r2SCAN+rVV10 run on I4/mmm TiAl3(001) on Fm-3m TiN(100) finished: W_sep = 2.09 J/m^2, minimum interfacial distance = 2.07 Å, work function of TiAl3 minus that of TiN = 1.58 eV
r2SCAN+rVV10 run on BaSiO3(001)/BaSnO3(100) finished: W_sep = 1.02 J/m^2, minimum interfacial distance = 2.13 Å
r2SCAN+rVV10 with HSE06 band edges run on ScAl3(111)/Ge2ON2(100) Schottky contact (remark: this method failed a lab check: a barrier's change between two metals on one substrate) finished: electron injection barrier = 1.21 eV, hole injection barrier = 3.25 eV
r2SCAN+rVV10 with HSE06 band edges run on hexagonal MoTe2(0001)/Ba2PbO4(001) heterointerface finished: barrier height for holes going from MoTe2 to Ba2PbO4 = 0.423 eV, barrier height for electrons going from Ba2PbO4 to MoTe2 = -0.778 eV
r2SCAN+rVV10 run on Fm-3m KCl(100) on I-4 BAsO4(100) finished: W_sep = 0.168 J/m^2, minimum interfacial distance = 2.77 Å, interface dipole = -0.129 eV
r2SCAN+rVV10 run on SnS2(0001)/cubic ZrO2(111), lattice match 2 finished: W_sep = 0.290 J/m^2, minimum interfacial distance = 3.00 Å, interface dipole = -0.00832 eV
r2SCAN+rVV10 run on InSe(0001) (P63/mmc)/PbS(100), lattice match 2 finished: W_sep = 0.293 J/m^2, minimum interfacial distance = 3.41 Å, interface dipole = 0.118 eV
r2SCAN+rVV10 with HSE06 band edges run on ScNbO4(110)/BaSnO3(110) heterointerface finished: barrier height for holes going from ScNbO4 to BaSnO3 = -0.350 eV, barrier height for electrons going from BaSnO3 to ScNbO4 = 2.20 eV
r2SCAN+rVV10 run on SrMg(110)/TiO2(101) (I41/amd) finished: minimum interfacial distance = 1.99 Å, interface dipole = -2.08 eV
r2SCAN+rVV10 run on P-3m1 NiTe2(0001) on Fm-3m Cu(111), fit 2 finished: W_sep = 1.63 J/m^2, minimum interfacial distance = 2.52 Å, work function of NiTe2 minus that of Cu = -0.222 eV
r2SCAN+rVV10 with HSE06 band edges run on Cr(100)/YCuO2(11-20) Schottky contact (remark: this method failed a lab check: a barrier's change between two metals on one substrate) finished: electron injection barrier = 1.94 eV, hole injection barrier = 1.99 eV
r2SCAN+rVV10 run on ZrB12(111)/Mg4Ta2O9(0001) (remark: this method failed a lab check: work of separation) finished: W_sep = 1.20 J/m^2